{"compound": "amorphous InGaZnO4", "system": "Zn atom (bonded to 4 O at 1.91 to 2.05 Å), defect-free, quenched sample 6", "method": "r²SCAN", "remark": "such values missed their lab check; a learned potential made the glass", "⁶⁷Zn quadrupolar coupling constant C_Q [MHz]": 47.5, "electric-field-gradient (EFG) asymmetry η": 0.15}